Simulation summary

The 193Ir Mössbauer resonance in BaIrGa in P6_3/mmc was studied in DFT-r2SCAN, where its quadrupole splitting (Ir) equals 2.15 mm/s, its field gradient Vzz (Ir) equals 13.9 ×10²¹ V/m² and its field gradient's asymmetry (Ir) equals 0.00.